DFT results

r2SCAN+rVV10 gives the band of the symmetric B-O stretch of OH bonded to B (mixed with the Si-O stretch of O bonded to B and Si; motion of the slab's own bonds; one mode per cell) at the reacting site before the step B-O-H* + Hf(NMe2)4 → B-O-Hf(NMe2)3* + HNMe2 (earlier: BCl3 binds at O-H and loses Cl as HCl, then H2O replaces the grafted group's Cl with OH, releasing HCl (twice)) on low-cristobalite SiO₂(101) (single-silanol coverage: 4.9 nm⁻²) (cell area 1.6 nm²) (remark: such values missed their lab check in r2SCAN+rVV10; less sure, as it couples to atoms that were held) a harmonic frequency ω of 752 cm-1. RPBE at r2SCAN's lattice gives Fe on Ga's site next to interstitial Be in wurtzite GaN [P63mc] (charge 0, Cs symmetry, local vibrational mode: the 2nd highest of 4 found about its light atoms) (remark: may lie within the host's longitudinal optical band) a harmonic frequency ω of 774 cm-1.